First-principles data

Formula & Symmetry & System & lab value & Method & Remark & Theoretical band gap E$_{g}$ [eV] \\
\hline
D03 trimanganese silicide & - & uniaxially strained by -3.6% along [001], zero transverse strain & unstrained Mn3Si (Fm-3m): band gap = 0 eV (metallic, no gap) & vdW-DF-cx & - & 0.00 \\
delafossite InCuO2 & R-3m & - & - & HSE06 & - & 1.67 \\
gallia & R3m & - & Ga2O3 (C2/m): band gap = 4.9 eV (bulk) & HSE06 & - & 3.72 \\
příbramite (CuSbSe2) & Pnma & - & band gap = 1.09 eV & DSH & - & 1.29 \\
Y$_{2}$ZrO$_{5}$ & Cmc2$_{1}$ & same cell size and shape as Bi$_{2}$ZrO$_{5}$ & - & LC-ωPBE & - & 9.99 \\
MgCd$_{2}$P$_{2}$ & P$\bar{3}$m1 & - & - & HSE06 & - & 0.95 \\
SrPb$_{2}$O$_{2}$I$_{2}$ & C2/m & biaxially strained by +3% in the (001) plane & - & HSE06 & - & 3.30 \\
rock-salt ZnO & Fm-3m & -1% uniaxial strain along [111] & unstrained ZnO (wurtzite, P63mc): band gap = 3.2 eV & PBEsol+D4 & - & 0.95 \\
K$_{2}$LiScI$_{3}$Br$_{3}$ & Cm & - & - & LDA & - & 2.27 \\
L12 TaCo$_{3}$ & - & (001) plane strained biaxially by +1.5%, remaining dimensions unchanged & - & HSE06 & - & 0.00 \\
Rb2PbZnF6 & Fm-3m & - & - & DD-r²SCANH & - & 7.75 \\
In2GeTe & I-42d & +1.6% biaxial strain in the (001) plane, other dimensions held & - & BLYP & - & 0.00 \\
ZrNbMoCu & F$\bar{4}$3m & - & - & LDA & - & 0.00 \\
YSc$_{3}$O$_{8}$ & Cm & (010) plane strained biaxially by +1.6%, remaining dimensions unchanged & - & r²SCAN0 & - & 6.30 \\
Ba$_{2}$Ag$_{2}$In & Immm & - & - & HSEsol & - & 0.00 \\
Ge2O & P-3m1 & - & - & HSE06 & - & 0.00 \\
W$_{3}$Cr & Fm$\bar{3}$m & - & - & HSE06 & - & 0.00 \\
rhombohedral perovskite potassium metaniobate & - & biaxially strained by +0.8% in the (11$\bar{2}$0) plane & - & HSE06 & - & 3.66 \\
In$_{2}$BiSbS$_{6}$ & Pmn2$_{1}$ & biaxially strained by +0.75% in the (100) plane & - & TASK & - & 2.48 \\
CaZnPN & P4/nmm & same cell size and shape as CaNiPN & - & HSE06 & - & 0.00 \\
LaHfGe & P4/nmm & - & - & r²SCAN & - & 0.00 \\
HgZn$_{3}$S$_{2}$Se$_{2}$ & P3m1 & - & - & r²SCAN & - & 1.18 \\
Nb$_{5}$C$_{2}$N$_{3}$ & P$\bar{6}$m2 & - & - & HSE06 & - & 0.00 \\
thortveitite-type indium digermanate & - & - & band gap = 4.43 eV & B3LYP+SOC & - & 4.12 \\
ScInN$_{2}$ & R$\bar{3}$m & biaxially strained by +1.5% in the (0001) plane & - & HSE06 & - & 2.28 \\
Cs2SnCl2I2 & I4/mmm & -0.8% biaxial strain in the (100) plane & unstrained Cs2SnCl2I2 (I4/mmm): optical gap = 2.62 eV (powder, diffuse reflectance) & LDA & - & 1.06 \\
YScAl2N4 & P2/m & +3.6% biaxial strain in the (001) plane, other dimensions held & - & GW (G₀W₀@r²SCAN) & doubtful: the result may have an error that comes from the set-up or the analysis & 1.73 \\
InGa$_{5}$Sb$_{6}$ & R3 & (0001) plane strained biaxially by +2%, remaining dimensions unchanged & - & r²SCAN & - & 0.00 \\
In$_{8}$As$_{5}$Sb$_{3}$ & R3m & - & - & HSE06 & - & 0.00 \\
ZnSnAsSb & I212121 & - & - & HSE06 & - & 0.26 \\
HfV$_{2}$Pd$_{2}$ & Cmcm & - & - & PBEsol+DMFT & - & 0.00 \\
AlAs3BIn & Cm, No. 8 & - & - & HSE06 & - & 1.04 \\